First-principles data

At the PBE0-D3(BJ) level, the gas-phase reaction RuCp(dmpd) + H2 → Ru(dmpd)H + CpH (dmpd: 2,4-dimethylpentadienyl) shows an absolute wavenumber of the transition state's imaginary normal mode of 911 1/cm, a d‡(H···H), breaking bond of 1.356 Å, a d_TS(Ru-C), breaking bond of 2.432 Å, a r‡(C···H), forming of 1.603 Å and a r‡(Ru···H), forming of 1.617 Å. According to HSE06 on r2SCAN geometries, an H atom (neighbours Ga at 1.58 Å (which has 3 O), Zn at 2.24 Å (3 O); nearest O at 2.81 and 2.92 Å) at an O vacancy holding one H (charge -1; as H on metal; the missing O was bonded to 1 Ga and 2 Zn; nearest metals Ga at 1.8 Å, Zn at 2.3 Å, Zn at 2.7 Å, In at 3.1 Å and Ga at 3.8 Å) in InGaZnO4 (amorphous, low density, 4.75 g/cm³) (remark: such values missed their lab check, which had only other elements; a learned potential made the glass; metals trap two of the electrons, and in HSE06 such forms are almost never as stable as charge +1) has a NQCC C_Q for ²H of 0.072 MHz and a quadrupolar asymmetry parameter η_Q of 0.08. According to r2SCAN-D4//PBE0-D3(BJ), the gas-phase reaction SiH3(NsBu2) + NH3 → SiH3(NH2) + HNsBu2 (remark: not checked against measurements) has a reaction enthalpy ΔH_r at T = 298 K of -6.4 kJ mol⁻¹. According to HSE06 hybrid DFT, the polar Pca2₁ phase of HfO2 with 3.12 cat.% Ta and N on 1.56% of anion sites (stress-free, one quasi-random Hf31TaO63N cell, single domain, axis 1 the long one and 3 along the polarization as counted from fluorite) (remark: not checked against measurements) has an elastic constant C11 of 379 GPa, an elastic constant C22 of 425 GPa, an elastic constant C33 of 420 GPa, an elastic constant C23 of 135 GPa, an elastic constant C13 of 107 GPa and an elastic constant C12 of 142 GPa. According to B2GP-PLYP-D3(BJ)//ωB97X-D3(BJ), gaseous SiMe3(OEt) (name: ethoxytrimethylsilane) (remark: not checked against measurements) has a first vertical ionization energy of 9.85 eV and an adiabatic IP of 9.10 eV. At the HSE06 hybrid DFT level, Sn in place of Ga near the interface of amorphous SiO2 atop amorphous InGaZnO4 in model 2 (6.3 Å into the amorphous InGaZnO4 from interface 1) (remark: one site in one model; shallow levels aren't counted) shows a thermodynamically stable charge state for all Fermi levels in the gap of amorphous InGaZnO4 of 1 e. At the harmonic transition-state theory on r2SCAN+rVV10//rev-vdW-DF2 level, the reaction Ru(Me-amd)2(CO)2* → Ru(CH3NC(CH3)NCH2)(Me-amd)(CO)2* + H* on Ru(0001) precovered with 10.1 H per nm² (1.59 nm² cell, Me-amd: N,N'-dimethylacetamidinate) (remark: the same calculation in rev-vdW-DF2 missed its lab check on clean surfaces' barriers; the search may have missed a lower arrangement of the layer; any barrier to entering the layer is left out; may be too fast, as any rise to the separated fragments isn't counted) shows a log10 of the reactive sticking coefficient at 300 °C, neglecting site blocking by the layer of 0.0. According to rev-vdW-DF2, an adsorbed I atom on the Si-terminated PtSi(011) surface (axes b < a < c) has a closest I(ads)–Si(surf) contact of 2.47 Å. At the r2SCAN ΔSCF on HSE06 geometries level, a Si atom (bonded to 3 O at 1.66 to 1.67 Å; 1.7 Å from the defect's centre; 3.7 Å into the amorphous SiO2 from the interface) at an O vacancy (charge -1; spin moment 1 μB; 2.7 Å into the amorphous SiO2 from the interface) in a stack of SiO2 on Si3N4 (remark: atoms' shifts narrowly missed their lab check; one small model of the interface; the mean of any spin-split line; the frozen core made Si's shifts 12% too large in test molecules) shows an E_B(Si 2p, with defect) − E_B(Si 2p, same atom without defect) of -3.49 eV. According to PBE0-D3(BJ)//ωB97X-D3(BJ), gaseous MoCl4 (name: molybdenum tetrachloride) (remark: the singlet is spin-contaminated, so the true gap is probably about twice this) has a triplet-to-singlet electronic energy change of 0.36 eV. At the r2SCAN+rVV10 level, the etch step (*N)SiF3 + H2O(g) → *NH + SiF3(OH)(g) (H2O breaking the last Si-N back bond; once the site has reacted with 2 HF) on amorphous Si3N4 surface with 4.3 F/nm² and 4.3 NH/nm² (at the Si that starts bonded to F at 1.57, F at 1.57, F at 1.58 and N at 1.68 Å, whose 1.68 Å bond breaks, 1.16 nm² cell) (remark: not checked against measurements; its edge-sharing tetrahedra may be unusually reactive; one patch of a glass that a learned potential made; one site of one small amorphous model; the reference surface relaxed to a lower form; the surface is metastable, as it has a lower form) shows a ΔE_rxn with reactants and products at infinite separation of 0.08 eV, a reaction energy ΔE_r (free reactants to adsorbed products, desorption excluded) of -0.52 eV and an E_des of the gaseous product of 0.60 eV. According to r2SCAN meta-GGA, an interstitial Ru atom in amorphous hydrogenated silicon carbonitride, a-SiCN:H, containing 21 at.% H (charge +1, Fermi level at mid-gap, mean over cells' lowest sites) (remark: not checked against measurements; the glass is a bond-switching model; the guest binds to a flaw of the glass in some cells; the glass settled further in some cells) has a solution energy referenced to bulk Ru of 1.32 eV and a solution energy relative to an isolated Ru atom of -4.95 eV. At the TASK on r2SCAN geometries level, β-Ga2O3 (C2/m) with Ti on 8.33% of the Ga sites (3.2×10²¹ cm⁻³) (periodic array of neutral dopants, site beside 6 O, at the undoped r2SCAN lattice, no spin-orbit coupling) (remark: not checked against measurements) shows a shift of the valence band maximum on doping, referenced to the host atomic cores of -0.043 eV, a valence-band-edge spectral weight after doping of 98 %, a Ti contribution to the valence band maximum of 0.2 %, a minority-spin VBM minus majority-spin VBM of -0.012 eV, a conduction-band shift ΔE_c relative to the undoped crystal, aligned at the host cores of 0.259 eV and a spectral weight retained by the conduction band edge of 90 %. According to rev-vdW-DF2//r2SCAN+rVV10, the reaction Zr(NMe2)4 → C8H23N4Zr* + H* (by C-H scission; Zr(NMe2)4 = tetrakis(dimethylamido)zirconium) at a full inhibitor layer of butanethiol (bound by BuSH → C4H9S* + ½ H2; 6.1 per nm²), less one molecule per cell, on bare Cu(111) slab (1.48 nm² cell) (remark: not checked against measurements; a product has no bond to the surface, and might desorb) has a ΔE_r for forming the adsorbed products from the non-interacting reactants of 0.78 eV. At the r2SCAN+rVV10 level, a 5-layer stack of WS2 in AbA CaC BcB CbC BaB stacking (sites lettered from the bottom, anions in capitals) (remark: not checked against measurements) shows a site-averaged electrostatic potential difference φ_2 − φ_1 (layers indexed bottom to top) of 61.0 mV, an interlayer electron transfer from layer 1 up to layer 2 of -1.72 ×10¹² cm⁻², a site-averaged electrostatic potential difference φ_3 − φ_2 (layers indexed bottom to top) of 55.1 mV, an interlayer electron transfer from layer 2 up to layer 3 of -1.68 ×10¹² cm⁻², a site-averaged electrostatic potential difference φ_4 − φ_3 (layers indexed bottom to top) of -0.4 mV and an interlayer electron transfer from layer 3 up to layer 4 of 0.01 ×10¹² cm⁻². At the r2SCAN+rVV10 level, zinc blende GaN with B on 8.33% of the cation sites (stress-free, one quasi-random Ga44B4N48 cell) (remark: not checked against measurements) shows an energy relative to the wurtzite phase of 10.9 meV per formula unit.